Relaxed structures from a DFT study of Pt(CH2CHCH2)2 adsorbed on Si-terminated PtSi(011) (axes b < a < c) precovered with 3.8 N(CH3)2 per nm²

They can include metastable forms and reference structures, such as a clean host or a free molecule. Learned potentials proposed many of the starting structures, and made any amorphous part.

A slab (C18H46N6Pt49Si48), relaxed in rev-vdW-DF2 with the first 48 atoms held:
167
Lattice="13.2958 0 0 -5.9615 11.8844 0 0 0 27.5" pbc="T T F"
Si 6.135 1.099 6
Si 12.101 1.52 6
Si 1.321 4.07 6
Si 7.286 4.491 6
Si -3.494 7.041 6
Si 2.472 7.462 6
Si 4.988 10.012 6
Si -2.342 10.433 6
Pt 3.877 0.831 6.859
Pt 8.06 2.352 6.859
Pt -0.938 3.802 6.859
Pt 3.245 5.323 6.859
Pt 7.544 6.773 6.859
Pt -1.569 8.294 6.859
Pt 2.729 9.744 6.859
Pt 6.912 11.265 6.859
Pt 10.164 0.376 7.21
Pt 1.167 1.826 7.21
Pt 5.35 3.347 7.21
Pt 9.648 4.797 7.21
Pt 0.535 6.318 7.21
Pt 4.834 7.768 7.21
Pt -4.279 9.289 7.21
Pt 0.019 10.739 7.21
Si 7.906 0.108 8.069
Si 10.422 2.658 8.069
Si 3.091 3.079 8.069
Si 5.607 5.629 8.069
Si -1.723 6.051 8.069
Si 0.793 8.601 8.069
Si 6.758 9.022 8.069
Si -4.021 11.572 8.069
Si 4.608 0.151 9.099
Si 7.124 2.701 9.099
Si -0.206 3.122 9.099
Si 2.31 5.672 9.099
Si 8.275 6.093 9.099
Si -2.505 8.643 9.099
Si 3.461 9.065 9.099
Si 5.977 11.615 9.099
Pt 0.567 0.984 9.958
Pt 4.866 2.433 9.958
Pt 9.049 3.955 9.958
Pt 0.051 5.405 9.958
Pt 4.234 6.926 9.958
Pt 8.533 8.376 9.958
Pt -0.58 9.897 9.958
Pt 3.719 11.347 9.958
Pt 6.933 0.478 10.27
Pt 11.174 1.952 10.262
Pt 2.129 3.421 10.326
Pt 6.36 4.931 10.276
Pt -2.694 6.41 10.262
Pt 1.557 7.89 10.264
Pt 5.803 9.39 10.28
Pt -3.263 10.88 10.261
Si 8.936 1.643 11.09
Si -1.958 4.26 11.074
Si 4.12 4.605 11.098
Si 6.512 7.237 11.094
Si -0.691 7.586 11.058
Si 1.708 10.211 11.056
Si 7.792 10.579 11.09
Si 2.854 1.288 11.157
Si -0.435 1.186 12.299
Si 5.476 1.606 12.282
Si 8.013 4.14 12.295
Si 0.708 4.538 12.303
Si 3.217 7.104 12.289
Si 9.143 7.518 12.265
Si -1.636 10.137 12.277
Si 4.358 10.515 12.283
Pt -3.975 9.791 12.933
Pt 9.999 5.341 13.029
Pt 0.861 6.856 13.048
Pt 0.379 11.282 13.009
Pt 10.49 0.929 13.056
Pt 5.672 3.894 13.057
Pt -1.829 7.815 13.12
Pt 5.181 8.307 13.066
Pt 2.41 9.293 13.129
Pt 7.818 1.853 13.186
Pt -1.247 3.38 13.164
Pt 2.995 4.833 13.189
Pt 7.201 6.324 13.192
Pt 6.658 10.788 13.172
Pt 3.581 0.461 13.25
Pt 1.476 2.335 13.292
Si 0.11 9.047 14.042
Si 9.78 3.098 14.104
Si -1.068 5.698 14.12
Si 7.469 8.657 14.086
Si 2.616 11.565 14.141
Si 3.777 2.731 14.225
Si 4.957 6.05 14.179
Si 0.871 0.269 14.543
Pt -3.266 10.952 15.373
H 6.22 2.212 15.592
H 2.633 6.822 15.608
H 7.753 4.236 15.722
H 3.841 9.458 15.673
H 5.96 10.892 15.662
H 5.373 0.04 15.776
N 9.618 3.301 15.815
N 2.822 11.298 15.85
N -0.127 0.675 15.938
N 4.194 2.691 15.91
H 0.988 4.951 15.899
N -0.97 5.692 15.856
N 4.643 6.232 15.878
C 0.017 9.232 15.945
C 7.839 8.574 15.975
H 11.484 2.421 16.091
H -2.893 6.492 16.071
H 0.992 9.716 16.113
H 7.865 7.501 16.215
H 0.078 8.21 16.346
H 8.007 1.293 16.372
C 5.551 2.559 16.392
C 3.356 6.637 16.414
H -3.326 8.522 16.412
C 3.401 10.107 16.445
C 6.147 11.688 16.398
H 11.161 0.354 16.513
H 0.719 2.506 16.491
C 8.544 4.023 16.454
H 6.624 5.872 16.478
H 6.956 9.005 16.474
C -4.191 9.185 16.478
C -1.233 11.372 16.46
H 2.35 3.458 16.552
C 0.228 5.347 16.588
C -1.033 10.028 16.627
C 10.703 2.912 16.686
C -1.991 6.312 16.673
C 8.282 0.343 16.846
H 5.925 3.529 16.755
H 8.888 4.984 16.881
C 5.664 6.184 16.905
C 0.364 1.581 16.959
C 3.301 3.111 16.967
H 3.464 7.56 17.011
H 2.643 9.521 16.999
H 2.945 5.862 17.084
H 0.656 6.233 17.099
H -1.645 7.276 17.095
H 4.192 0.073 17.211
H 5.603 1.847 17.237
H 11.158 3.779 17.191
H 4.183 10.377 17.178
H 8.11 3.433 17.285
C -4.11 10.289 17.33
H 0.019 4.588 17.367
H 5.795 7.172 17.389
H -1.597 9.506 17.406
H 6.383 11.214 17.373
H 1.436 11.82 17.373
H 10.354 2.216 17.473
H 3.749 3.944 17.54
H -2.265 5.673 17.533
H 9.057 0.546 17.609
H 1.189 1.15 17.56
H -5.021 10.813 17.613
H -0.445 1.847 17.658
H 3.098 2.29 17.683
H 5.39 5.467 17.703
H -3.285 10.394 18.037

A slab (C18H46N6Pt49Si48), relaxed in rev-vdW-DF2 with the first 48 atoms held:
167
Lattice="13.2958 0 0 -5.9615 11.8844 0 0 0 27.5" pbc="T T F"
Si 6.135 1.099 6
Si 12.101 1.52 6
Si 1.321 4.07 6
Si 7.286 4.491 6
Si -3.494 7.041 6
Si 2.472 7.462 6
Si 4.988 10.012 6
Si -2.342 10.433 6
Pt 3.877 0.831 6.859
Pt 8.06 2.352 6.859
Pt -0.938 3.802 6.859
Pt 3.245 5.323 6.859
Pt 7.544 6.773 6.859
Pt -1.569 8.294 6.859
Pt 2.729 9.744 6.859
Pt 6.912 11.265 6.859
Pt 10.164 0.376 7.21
Pt 1.167 1.826 7.21
Pt 5.35 3.347 7.21
Pt 9.648 4.797 7.21
Pt 0.535 6.318 7.21
Pt 4.834 7.768 7.21
Pt -4.279 9.289 7.21
Pt 0.019 10.739 7.21
Si 7.906 0.108 8.069
Si 10.422 2.658 8.069
Si 3.091 3.079 8.069
Si 5.607 5.629 8.069
Si -1.723 6.051 8.069
Si 0.793 8.601 8.069
Si 6.758 9.022 8.069
Si -4.021 11.572 8.069
Si 4.608 0.151 9.099
Si 7.124 2.701 9.099
Si -0.206 3.122 9.099
Si 2.31 5.672 9.099
Si 8.275 6.093 9.099
Si -2.505 8.643 9.099
Si 3.461 9.065 9.099
Si 5.977 11.615 9.099
Pt 0.567 0.984 9.958
Pt 4.866 2.433 9.958
Pt 9.049 3.955 9.958
Pt 0.051 5.405 9.958
Pt 4.234 6.926 9.958
Pt 8.533 8.376 9.958
Pt -0.58 9.897 9.958
Pt 3.719 11.347 9.958
Pt 6.933 0.481 10.249
Pt 11.171 1.938 10.215
Pt 5.799 9.387 10.248
Pt 2.125 3.417 10.261
Pt 6.354 4.929 10.267
Pt -2.685 6.389 10.25
Pt 1.558 7.89 10.26
Pt -3.285 10.885 10.293
Si -0.692 7.58 11.042
Si 1.716 10.216 11.038
Si 8.946 1.646 11.067
Si -1.95 4.217 11.078
Si 4.107 4.6 11.082
Si 6.51 7.239 11.052
Si 7.738 10.679 11.085
Si 2.748 1.279 11.229
Si 9.128 7.504 12.244
Si 5.42 1.603 12.322
Si 8 4.123 12.271
Si 0.666 4.597 12.301
Si 3.204 7.131 12.276
Si -1.611 10.134 12.252
Si 4.357 10.561 12.304
Pt 9.987 5.348 12.99
Pt 5.17 8.322 13.022
Pt -3.91 9.783 12.987
Pt 0.365 11.325 12.956
Pt 10.525 0.958 13.133
Pt 1.503 2.467 13.081
Pt 5.648 3.881 13.056
Pt 7.166 6.279 13.126
Pt 0.856 6.897 13.055
Pt -1.839 7.811 13.093
Pt 2.405 9.323 13.124
Pt 7.812 1.851 13.154
Pt 2.996 4.887 13.171
Pt 6.658 10.722 13.191
Pt -1.273 3.42 13.26
Pt 3.471 0.381 13.373
Si -0.444 1.229 13.676
Si 7.446 8.564 14.016
Si 0.113 9.07 14.007
Si 9.716 3.14 14.099
Si -1.098 5.741 14.143
Si 4.939 6.072 14.147
Si 2.594 11.597 14.129
Si 3.714 2.745 14.192
Si -4.623 11.607 14.462
N 0.034 0.765 15.505
H 5.901 1.763 15.579
H 2.732 7.068 15.635
H -0.527 11.567 15.645
H 7.564 4 15.665
H 3.924 9.604 15.689
H 5.989 11.045 15.724
H 1.315 2.392 15.776
N 9.539 3.319 15.818
N 2.821 11.392 15.844
N 4.048 2.705 15.9
N -1.044 5.836 15.882
N 4.673 6.259 15.859
H 8.575 7.49 15.934
C 7.853 8.318 15.855
C -0.101 9.417 15.856
Pt -3.118 10.521 15.906
H 0.807 4.878 15.979
H -2.647 7.184 15.967
C 12.217 0.101 16.224
H 11.328 0.744 16.19
H 11.554 2.948 16.203
H 0.939 9.522 16.216
C -0.843 10.677 16.191
H 7.858 1.326 16.326
H 6.903 7.974 16.289
C 0.693 1.733 16.39
C 5.316 2.209 16.395
C 8.382 3.964 16.397
H 6.645 5.779 16.386
C 3.447 6.795 16.426
H -0.53 8.542 16.36
H 2.457 3.939 16.498
C 3.455 10.243 16.452
C -2.028 6.576 16.643
C 8.293 9.524 16.61
H 8.615 5.001 16.711
C 0.087 5.366 16.65
H 7.515 10.265 16.747
C 8.231 0.424 16.823
H 5.911 3.031 16.828
C 10.626 3.142 16.753
H -0.043 2.338 16.936
C 3.285 3.368 16.932
C 5.686 6.006 16.862
H 3.67 7.692 17.031
H 2.724 9.628 17.015
H 1.327 1.19 17.111
H 2.958 6.066 17.097
H 5.178 1.456 17.19
H -2.696 5.926 17.239
H 0.603 6.209 17.152
H 4.226 10.56 17.183
H 8.029 3.418 17.293
H 6.533 11.804 17.275
H 10.781 4.046 17.364
H -0.21 4.644 17.436
H -1.53 7.257 17.361
C -1.535 10.82 17.393
H 1.441 11.842 17.393
H 10.432 2.307 17.456
H 3.917 4.073 17.495
H 5.421 5.162 17.527
H 5.819 6.888 17.52
H 9.006 0.725 17.554
C -3.993 9.518 17.593
H 2.878 2.648 17.669
H -3.447 8.594 17.805
H -1.755 11.807 17.808
H -1.524 10.005 18.12
H -4.052 10.219 18.43

A slab (C18H46N6Pt49Si48), relaxed in rev-vdW-DF2 with the first 48 atoms held:
167
Lattice="13.2958 0 0 -5.9615 11.8844 0 0 0 27.5" pbc="T T F"
Si 6.135 1.099 6
Si 12.101 1.52 6
Si 1.321 4.07 6
Si 7.286 4.491 6
Si -3.494 7.041 6
Si 2.472 7.462 6
Si 4.988 10.012 6
Si -2.342 10.433 6
Pt 3.877 0.831 6.859
Pt 8.06 2.352 6.859
Pt -0.938 3.802 6.859
Pt 3.245 5.323 6.859
Pt 7.544 6.773 6.859
Pt -1.569 8.294 6.859
Pt 2.729 9.744 6.859
Pt 6.912 11.265 6.859
Pt 10.164 0.376 7.21
Pt 1.167 1.826 7.21
Pt 5.35 3.347 7.21
Pt 9.648 4.797 7.21
Pt 0.535 6.318 7.21
Pt 4.834 7.768 7.21
Pt -4.279 9.289 7.21
Pt 0.019 10.739 7.21
Si 7.906 0.108 8.069
Si 10.422 2.658 8.069
Si 3.091 3.079 8.069
Si 5.607 5.629 8.069
Si -1.723 6.051 8.069
Si 0.793 8.601 8.069
Si 6.758 9.022 8.069
Si -4.021 11.572 8.069
Si 4.608 0.151 9.099
Si 7.124 2.701 9.099
Si -0.206 3.122 9.099
Si 2.31 5.672 9.099
Si 8.275 6.093 9.099
Si -2.505 8.643 9.099
Si 3.461 9.065 9.099
Si 5.977 11.615 9.099
Pt 0.567 0.984 9.958
Pt 4.866 2.433 9.958
Pt 9.049 3.955 9.958
Pt 0.051 5.405 9.958
Pt 4.234 6.926 9.958
Pt 8.533 8.376 9.958
Pt -0.58 9.897 9.958
Pt 3.719 11.347 9.958
Pt 6.943 0.46 10.246
Pt 6.358 4.927 10.247
Pt 11.182 1.957 10.263
Pt 2.124 3.451 10.274
Pt -2.686 6.411 10.294
Pt 1.555 7.9 10.272
Pt 5.792 9.385 10.265
Pt -3.274 10.871 10.294
Si 2.853 1.301 11.063
Si 8.944 1.626 11.077
Si -1.959 4.265 11.091
Si 4.125 4.62 11.115
Si 6.502 7.238 11.088
Si -0.692 7.595 11.076
Si 1.705 10.21 11.111
Si 7.78 10.557 11.094
Si -0.46 1.213 12.287
Si 5.509 1.628 12.281
Si 8.06 4.177 12.297
Si 0.713 4.59 12.286
Si 3.232 7.141 12.285
Si 9.191 7.576 12.306
Si -1.614 10.114 12.286
Si 4.369 10.544 12.285
Pt 1.529 2.386 13.048
Pt 5.718 3.926 13.034
Pt 0.884 6.882 13.038
Pt 0.367 11.308 13.021
Pt 10.506 0.97 13.088
Pt 7.813 1.872 13.135
Pt 10.026 5.363 13.144
Pt 5.202 8.347 13.077
Pt -3.961 9.874 13.136
Pt 3.564 0.416 13.154
Pt -1.236 3.398 13.178
Pt 3.026 4.85 13.223
Pt 7.243 6.349 13.153
Pt -1.796 7.85 13.176
Pt 2.425 9.318 13.207
Pt 6.669 10.829 13.176
Si 3.765 2.693 14.147
Si 9.796 3.107 14.127
Si 4.966 6.09 14.119
Si 7.428 8.683 14.132
Si 0.175 9.026 14.145
Si 2.637 11.608 14.101
Si 1.311 0.196 14.16
Si -0.993 5.728 14.162
H 4.614 0.48 15.723
H 0.301 2.39 15.692
H 8.039 4.656 15.735
H 1.389 5.966 15.709
N 4.045 2.506 15.847
N 9.428 3.073 15.821
H -3.797 7.675 15.785
N 7.523 8.403 15.839
H -2.114 9.24 15.773
N 1.077 0.435 15.857
N -0.681 5.613 15.859
N -0.015 9.175 15.857
H 10.71 1.442 16.188
H 5.531 9.008 16.171
H 2.057 9.153 16.246
H 3.49 4.484 16.317
H 10.585 5.335 16.322
H -4.161 10.405 16.323
C 4.695 1.335 16.411
C 8.352 3.847 16.413
C 0.598 1.664 16.463
C 0.636 5.695 16.462
C 8.651 7.751 16.48
C -1.303 9.312 16.511
H 5.775 1.513 16.602
H 7.465 3.215 16.618
C 9.869 1.971 16.658
C 4.052 3.644 16.749
C 6.319 8.41 16.652
C 1.112 9.425 16.739
H 9.057 1.233 16.828
C -1.733 5.333 16.819
H 8.387 6.729 16.81
H 5.923 7.387 16.815
C -4.575 11.286 16.827
H 0.925 4.726 16.917
H 5.08 3.999 16.967
H -1.388 10.289 17.025
H 1.174 10.492 17.036
H -0.274 1.462 17.115
H 1.391 2.127 17.084
H -1.592 4.347 17.303
H 0.646 6.461 17.26
H -1.447 8.517 17.268
H 4.219 1.063 17.372
H 8.68 4.292 17.373
H 8.975 8.318 17.375
H -5.478 10.975 17.387
H 10.194 2.353 17.644
H -1.736 6.104 17.613
H 6.538 8.845 17.646
H -3.831 11.657 17.558
H 3.582 3.368 17.713
H 3.401 6.921 17.66
H 1.014 8.819 17.658
H 6.639 5.252 18.418
C 3.522 7.379 18.648
H 3.917 8.396 18.638
H 2.06 5.004 19.057
C 6.59 5.782 19.374
H 7.194 6.689 19.433
C 2.7 6.986 19.742
H 5.312 3.307 19.753
C 2.308 5.628 19.92
Pt 4.471 5.838 19.852
C 5.372 4.002 20.595
C 6.304 5.077 20.577
H 2.587 7.677 20.583
H 1.811 5.353 20.85
H 6.604 5.525 21.53
H 5.073 3.592 21.559

A slab (C18H46N6Pt49Si48), relaxed in rev-vdW-DF2 with the first 48 atoms held:
167
Lattice="13.2958 0 0 -5.9615 11.8844 0 0 0 27.5" pbc="T T F"
Si 6.135 1.099 6
Si 12.101 1.52 6
Si 1.321 4.07 6
Si 7.286 4.491 6
Si -3.494 7.041 6
Si 2.472 7.462 6
Si 4.988 10.012 6
Si -2.342 10.433 6
Pt 3.877 0.831 6.859
Pt 8.06 2.352 6.859
Pt -0.938 3.802 6.859
Pt 3.245 5.323 6.859
Pt 7.544 6.773 6.859
Pt -1.569 8.294 6.859
Pt 2.729 9.744 6.859
Pt 6.912 11.265 6.859
Pt 10.164 0.376 7.21
Pt 1.167 1.826 7.21
Pt 5.35 3.347 7.21
Pt 9.648 4.797 7.21
Pt 0.535 6.318 7.21
Pt 4.834 7.768 7.21
Pt -4.279 9.289 7.21
Pt 0.019 10.739 7.21
Si 7.906 0.108 8.069
Si 10.422 2.658 8.069
Si 3.091 3.079 8.069
Si 5.607 5.629 8.069
Si -1.723 6.051 8.069
Si 0.793 8.601 8.069
Si 6.758 9.022 8.069
Si -4.021 11.572 8.069
Si 4.608 0.151 9.099
Si 7.124 2.701 9.099
Si -0.206 3.122 9.099
Si 2.31 5.672 9.099
Si 8.275 6.093 9.099
Si -2.505 8.643 9.099
Si 3.461 9.065 9.099
Si 5.977 11.615 9.099
Pt 0.567 0.984 9.958
Pt 4.866 2.433 9.958
Pt 9.049 3.955 9.958
Pt 0.051 5.405 9.958
Pt 4.234 6.926 9.958
Pt 8.533 8.376 9.958
Pt -0.58 9.897 9.958
Pt 3.719 11.347 9.958
Pt 6.935 0.478 10.274
Pt 11.174 1.956 10.282
Pt 2.132 3.424 10.297
Pt 6.363 4.929 10.288
Pt -2.691 6.409 10.276
Pt 1.557 7.892 10.266
Pt 5.797 9.388 10.269
Pt -3.266 10.879 10.26
Si 2.863 1.285 11.143
Si 8.939 1.642 11.11
Si -1.963 4.261 11.086
Si 4.118 4.611 11.078
Si 6.51 7.244 11.092
Si -0.69 7.585 11.065
Si 1.711 10.213 11.06
Si 7.787 10.574 11.084
Si -0.453 1.21 12.294
Si 5.49 1.593 12.278
Si 8.009 4.141 12.291
Si 0.69 4.554 12.299
Si 3.225 7.126 12.285
Si 9.142 7.516 12.258
Si -1.616 10.127 12.272
Si 4.375 10.544 12.298
Pt -3.961 9.789 12.937
Pt 0.39 11.278 13.031
Pt 10.486 0.954 13.116
Pt 5.66 3.881 13.069
Pt 9.976 5.348 13.064
Pt 0.864 6.86 13.057
Pt -1.827 7.817 13.13
Pt 5.196 8.333 13.071
Pt 2.422 9.301 13.13
Pt 3.588 0.427 13.24
Pt 7.814 1.865 13.2
Pt 1.532 2.366 13.15
Pt -1.276 3.4 13.189
Pt 3.007 4.851 13.167
Pt 7.189 6.329 13.19
Pt 6.686 10.806 13.169
Si -1.074 5.713 14.145
Si 7.487 8.66 14.085
Si 0.129 9.042 14.052
Si 3.786 2.718 14.209
Si 9.746 3.136 14.185
Si 4.947 6.063 14.166
Si 2.626 11.575 14.154
Si 1.057 0.263 14.406
Pt -3.186 10.885 15.388
H 7.767 4.696 15.487
H 2.506 6.367 15.532
H 4.138 9.611 15.622
H 5.431 0.031 15.75
H -0.903 2.684 15.656
H 6.149 3.064 15.651
N 0.128 0.832 15.796
H 0.85 2.792 15.792
H 11.384 0.259 15.881
N 4.118 2.617 15.914
N 9.373 3.387 15.873
N -0.975 5.689 15.882
N 4.58 6.242 15.855
N 2.853 11.276 15.857
H 0.966 4.907 15.982
C 7.916 8.522 15.966
C 0.016 9.167 15.955
C -0.014 2.219 16.14
H -2.896 6.491 16.084
H 8 7.44 16.143
H 6.579 10.836 16.13
H 1.027 9.545 16.191
C 12.361 0.013 16.341
C 8.386 4.351 16.326
H -0.034 8.129 16.312
H 7.716 1.087 16.442
C 3.227 6.346 16.358
C 3.587 10.149 16.409
C -1.167 11.369 16.447
C 5.419 2.938 16.462
H -3.271 8.501 16.492
H 7.021 8.87 16.506
C -4.14 9.161 16.501
H 2.381 1.622 16.608
C 0.207 5.347 16.639
H 6.562 6.226 16.552
C -0.997 10.019 16.629
H 10.565 1.846 16.668
C -2.027 6.241 16.707
H 8.85 5.238 16.795
C 8.142 0.173 16.88
C 3.127 2.354 16.944
C 5.552 6.454 16.904
H 3.099 7.274 16.949
H 2.908 9.425 16.903
C 10.11 2.793 16.973
H 2.989 5.493 17.023
H 5.768 2.123 17.127
H 5.393 3.867 17.055
H 7.732 3.889 17.087
H 0.646 6.241 17.128
H 4.292 0.071 17.218
H -0.118 2.33 17.238
H -1.688 7.157 17.234
H 4.301 10.494 17.18
H 2.612 3.276 17.279
H 5.53 7.496 17.28
C -4.085 10.287 17.329
H 12.285 0.157 17.439
H 10.91 3.455 17.351
H -0.032 4.624 17.443
H -1.55 9.537 17.442
H 1.365 11.485 17.363
H -2.343 5.525 17.488
H -4.994 10.838 17.569
H 8.856 0.46 17.672
H 3.625 1.927 17.832
H 9.422 2.59 17.812
H 5.336 5.796 17.768
H -3.279 10.401 18.058

A slab (C12H36N6Pt48Si48), relaxed in rev-vdW-DF2 with the first 48 atoms held:
150
Lattice="13.2958 0 0 -5.9615 11.8844 0 0 0 27.5" pbc="T T F"
Si 6.135 1.099 6
Si 12.101 1.52 6
Si 1.321 4.07 6
Si 7.286 4.491 6
Si -3.494 7.041 6
Si 2.472 7.462 6
Si 4.988 10.012 6
Si -2.342 10.433 6
Pt 3.877 0.831 6.859
Pt 8.06 2.352 6.859
Pt -0.938 3.802 6.859
Pt 3.245 5.323 6.859
Pt 7.544 6.773 6.859
Pt -1.569 8.294 6.859
Pt 2.729 9.744 6.859
Pt 6.912 11.265 6.859
Pt 10.164 0.376 7.21
Pt 1.167 1.826 7.21
Pt 5.35 3.347 7.21
Pt 9.648 4.797 7.21
Pt 0.535 6.318 7.21
Pt 4.834 7.768 7.21
Pt -4.279 9.289 7.21
Pt 0.019 10.739 7.21
Si 7.906 0.108 8.069
Si 10.422 2.658 8.069
Si 3.091 3.079 8.069
Si 5.607 5.629 8.069
Si -1.723 6.051 8.069
Si 0.793 8.601 8.069
Si 6.758 9.022 8.069
Si -4.021 11.572 8.069
Si 4.608 0.151 9.099
Si 7.124 2.701 9.099
Si -0.206 3.122 9.099
Si 2.31 5.672 9.099
Si 8.275 6.093 9.099
Si -2.505 8.643 9.099
Si 3.461 9.065 9.099
Si 5.977 11.615 9.099
Pt 0.567 0.984 9.958
Pt 4.866 2.433 9.958
Pt 9.049 3.955 9.958
Pt 0.051 5.405 9.958
Pt 4.234 6.926 9.958
Pt 8.533 8.376 9.958
Pt -0.58 9.897 9.958
Pt 3.719 11.347 9.958
Pt 1.539 7.897 10.246
Pt 5.794 9.378 10.247
Pt 6.938 0.473 10.263
Pt 11.176 1.96 10.294
Pt 2.129 3.433 10.294
Pt 6.372 4.931 10.274
Pt -2.69 6.417 10.272
Pt -3.263 10.87 10.264
Si 2.854 1.289 11.093
Si 8.931 1.647 11.09
Si -1.955 4.272 11.077
Si 4.125 4.619 11.064
Si 6.52 7.244 11.113
Si -0.693 7.587 11.11
Si 1.684 10.209 11.077
Si 7.795 10.544 11.086
Si -0.443 1.214 12.306
Si 5.532 1.617 12.287
Si 8.023 4.18 12.285
Si 0.709 4.577 12.288
Si 3.225 7.14 12.281
Si 9.175 7.574 12.283
Si -1.588 10.117 12.284
Si 4.361 10.564 12.297
Pt 5.688 3.922 13.047
Pt 9.995 5.361 13.038
Pt 0.887 6.883 13.023
Pt 5.186 8.359 13.031
Pt 10.501 0.968 13.143
Pt 1.546 2.372 13.137
Pt 2.411 9.308 13.135
Pt -3.926 9.877 13.072
Pt 0.398 11.311 13.089
Pt 3.595 0.416 13.173
Pt 7.833 1.904 13.178
Pt -1.234 3.4 13.178
Pt 3.015 4.858 13.156
Pt 7.218 6.364 13.22
Pt -1.813 7.83 13.205
Pt 6.669 10.809 13.154
Si 1.34 0.13 14.134
Si -1.069 5.689 14.147
Si 4.961 6.06 14.149
Si 7.459 8.655 14.109
Si 0.139 9.047 14.099
Si 2.628 11.636 14.127
Si 3.826 2.744 14.157
Si 9.804 3.167 14.164
H 6.241 2.776 15.689
H 8.883 5.377 15.709
H 2.603 5.831 15.72
H 4.807 10.763 15.723
N 1.066 0.084 15.844
H -0.514 1.476 15.803
H 0.1 3.721 15.784
N 4.668 6.235 15.848
N 2.769 11.292 15.821
N 4.142 2.639 15.853
N 9.556 3.388 15.861
N -0.861 5.588 15.86
H -1.785 7.444 16.239
H -3.422 10.493 16.156
H 0.737 11.701 16.192
H 10.254 1.46 16.316
H 2.102 2.466 16.316
H 6.684 6.64 16.31
C 3.329 6.285 16.41
C 3.946 10.67 16.402
C -0.027 0.779 16.5
C 5.457 2.742 16.459
C -0.167 4.496 16.517
C 9.023 4.595 16.467
H 3.002 7.329 16.604
H 3.78 9.592 16.593
C -1.128 6.715 16.736
C -4.303 10.92 16.657
C 1.588 11.186 16.659
C 9.803 2.325 16.817
C 3.074 2.482 16.822
C 5.684 6.743 16.754
H -5.02 10.094 16.849
H 1.295 10.128 16.826
H 12.505 0.067 16.863
H 8.049 4.396 16.956
H 0.764 4.846 17.004
H -0.196 7.24 17.031
H 5.526 7.812 16.998
H 5.648 1.876 17.122
H 5.534 3.664 17.069
H 9.72 4.978 17.237
H 8.867 1.993 17.308
H -0.804 4.035 17.297
H 0.339 1.351 17.376
H 3.186 1.543 17.396
H 3.298 5.735 17.369
H 4.2 11.15 17.367
H 3.083 3.324 17.542
H 10.494 2.678 17.607
H -3.989 11.333 17.634
H 1.784 11.645 17.647
H 5.663 6.172 17.702
H -1.628 6.366 17.659
